DFT results

HSE06 ΔSCF on r2SCAN+rVV10 geometries predicts that a surface Al atom (bonded to 3 O, and to C and Zn of the adsorbate; level with the adsorbate-free surface's top heavy atom) beside intact adsorbed ZnEt2 on pristine surface of amorphous Al₂O₃ (surface coverage 0.90 nm⁻²) (remark: its lab check passed, but had no case like this; one small patch, and a learned potential made the glass; at best metastable, as a reacted form is lower; a bond of the surface opens) has an aluminum 2p3/2 core-electron binding energy shift (ΔCEBE) from the same level in the substrate of -1.24 eV.